DFT results

Within DD-PBE0 on HSE06 geometries, Sc substituting for Hf adjacent to Nb substituting for Hf in baddeleyite-type hafnia (charge +1, spin 1/2, about C1 symmetry, nucleus: Nb with 7 O at 1.88 to 2.28 Å, part of the defect, 4.27 Å from the atom with the most spin) (remark: not checked against measurements) is found to have a C<sub>Q</sub>(⁹³Nb) of -55.7 MHz.